1. monoclinic strontium tin sulfide SrSnS2 in P21/m, (100) face, 8.4 Å thick: HSE06 hybrid DFT average distance from each atom to its closest neighbor 2.689 angstrom, distance between the top and bottom atomic planes of the slab 8.317 angstrom, minimum nearest-neighbour distance 2.521 angstrom
2. monoclinic ordered AlAs0.75Sb0.25 in Cm, point defect Si_As (site 3 of 4), 1 in every 12 substituted: SG4 ΔE_sub 1.65 eV
3. tetragonal V-Au compound V8Au in I4/mmm, (110) face, 6.3 Å thick: rev-vdW-DF2 density of states N(E) averaged over approximately EF ± 0.2 eV 1.722 states/eV per atom
4. rhombohedral Co-Ni-Al compound Co2NiAl in R3m, (11-20) face, 3.8 Å thick: PET-OMat-S (machine-learned potential) surface formation energy 1.98 J/m^2
5. tetragonal lanthanum silver copper arsenide La2AgCu3As4 in P-4m2, neutral point defect V_As (site 1 of 3), pure-element reservoirs, 30-atom supercell: DFT (PBEsol) formation energy 0.78 eV
6. monoclinic ordered YSc0.5Al0.5N2 in C2/m, (010) face, 8.1 Å thick: r2SCAN meta-GGA (remark: doubtful: it includes the strain energy of another functional's geometry) surface formation energy 2.28 J/m^2
7. trigonal magnesium vanadium iodide Mg2VI6 in P-31m, neutral point defect I_Mg, 27-atom supercell: rVV10 (remark: doubtful: the moment doesn't fit the electron count, so bands are partly filled on this k-mesh) total magnetization of the cell 9 μ_B, maximum site-projected spin moment 2.664 μ_B
8. 2H-WTe2 in P63/mmc, Ge substituting for W, 1 in 8: r2SCAN+rVV10 cell length a 3.586 angstrom, cell length c 14.22 angstrom, average distance from the dopant site to its 6 nearest neighbors 2.843 angstrom, relative change in volume per atom 2.820 %
9. tetragonal Ba-Au-Al compound Ba3Au4Al4 in I-42m: DFT (PBEsol) cell length a 8.144 angstrom, cell length c 8.112 angstrom
10. monoclinic cesium cadmium indium phosphide CsCdInP2 in C2/m: MACE-MPA-0+D3(BJ) (machine-learned potential) incompressibility 30 GPa
11. cubic Nb-W compound Nb11W5 in Pm-3m, neutral point defect V_W (site 2 of 3), 32-atom supercell, W-rich conditions: r2SCAN meta-GGA formation energy 3.44 eV
12. monoclinic Cs2Cd2SPo2 in C2/m: HSE06 hybrid DFT calculated largest energy gap near the Fermi level 1.745 eV, calculated energy separation between the highest filled and lowest empty states 1.745 eV
13. tetragonal NaHgPS4 in I-4, (100) face, 6.3 Å thick: HISS conduction band minimum below the vacuum level 2.98 eV
14. monoclinic Cr4AgZnTe5Se3 in Cm: r2SCAN meta-GGA volume per atom 24.6 Å³ per atom
15. monoclinic niobium titanium tin sulfide NbTi2SnS8 in C2, two-dimensional crystal, 1L: HSE06+D3(BJ) density of states N(E) averaged over approximately EF ± 0.2 eV 0.261 states/eV per atom
16. BaAgCuSb2 in P4/nmm, (100) surface, 9.4 Å film: r2SCAN+D3(BJ) WF 3.92 eV